DFT results

* Co (0001), bare, tricarbonyl(trimethylenemethane)ruthenium adsorbed on a full inhibitor layer of butanethiol (bound by BuSH → C4H9S* + ½ H2; 6.1 per nm²), less one molecule per cell,, in-plane cell area 1.47 nm²: rev-vdW-DF2//r2SCAN+rVV10 (remark: not checked against measurements) molecular adsorption energy (negative if bound) -0.26 eV